Simulation summary

| Crystal | Symmetry | System | Functional | Remark | Result |
|---|---|---|---|---|---|
| Ga2SiSe | I-42d | self-trapped hole | r2SCAN | no self-trapped carrier was found | stabilisation energy of the self-trapped state 0.00 eV |
| Zr2WO4(PO4)2 | Pbcn | self-trapped electron | r2SCAN | - | stabilisation energy of the self-trapped state 0.84 eV; level position below the CBM 2.08 eV; lattice deformation energy 1.24 eV; migration barrier 0.18 eV |
| VBiO4 | Pbcn | self-trapped electron polaron | r2SCAN | - | stabilisation energy of the self-trapped state 0.60 eV; level position below the CBM 1.52 eV; lattice deformation energy 0.92 eV; migration barrier 0.32 eV |
| K2GeF6 | P-3m1 | self-trapped electron | r2SCAN | - | stabilisation energy of the self-trapped state 1.57 eV; level position below the CBM 4.20 eV; lattice deformation energy 2.63 eV; migration barrier 1.03 eV |
| InScSe2 | R3m | self-trapped electron polaron | r2SCAN+rVV10 | no self-trapped carrier was found | stabilisation energy of the self-trapped state 0.00 eV |
| ScY3O6 | R-3 | self-trapped electron polaron | r2SCAN | - | stabilisation energy of the self-trapped state 0.56 eV; level position below the CBM 1.63 eV; lattice deformation energy 1.07 eV |
| Al4SnO7 | Pmn21 | self-trapped electron | r2SCAN | - | stabilisation energy of the self-trapped state 0.46 eV; level position below the CBM 1.97 eV; lattice deformation energy 1.51 eV; migration barrier 0.46 eV |
| MgF2 | Pbcn | small hole polaron | r2SCAN | - | stabilisation energy of the self-trapped state 1.80 eV; level energy relative to the VBM (E − E_VBM) 4.52 eV; lattice deformation energy 2.72 eV |
| X2-Y2SiO5 | C2/c | self-trapped hole | r2SCAN | - | stabilisation energy of the self-trapped state 0.97 eV; level energy relative to the VBM (E − E_VBM) 2.51 eV; lattice deformation energy 1.54 eV; migration barrier 0.11 eV |
| beta-Ga2Se3 | Cc | small hole polaron | r2SCAN | no self-trapped carrier was found | stabilisation energy of the self-trapped state 0.00 eV |
| ScWN3 | P21/m | self-trapped electron | r2SCAN | no self-trapped carrier was found | stabilisation energy of the self-trapped state 0.00 eV |
| brannerite-type V2MgO6 | - | self-trapped electron polaron | r2SCAN | - | stabilisation energy of the self-trapped state 0.42 eV; level position below the CBM 1.15 eV; lattice deformation energy 0.73 eV; migration barrier 0.12 eV |
| K6Si2O7 | P21/c | self-trapped hole | r2SCAN | - | stabilisation energy of the self-trapped state 0.83 eV; level energy relative to the VBM (E − E_VBM) 2.04 eV; lattice deformation energy 1.21 eV |
| C20H14N2O2 | P-1 | self-trapped electron polaron | r2SCAN+rVV10 | no self-trapped carrier was found | stabilisation energy of the self-trapped state 0.00 eV |
| Be3ZnTe4 | P-43m | small hole polaron | r2SCAN | no self-trapped carrier was found | stabilisation energy of the self-trapped state 0.00 eV |
| kesterite ZnAg2SiSe4 | - | self-trapped electron polaron | r2SCAN | no self-trapped carrier was found | stabilisation energy of the self-trapped state 0.00 eV |